First-principles data

We ran r2SCAN on the B–vacancy complex in hexagonal Hf in P6_3/mmc (B next to 6 Hf) and found that its nearest B–Hf separation is 2.26 Å, its distance from B to the nearest occupied ideal Hf lattice site is 2.18 Å and its distance from B to the nearest Hf vacancy is 3.8 Å.